According to r2SCAN+rVV10, tetragonal BiIn$_{3}$ [I4/mmm, #139] has a volume of 27.7 Å³ per atom.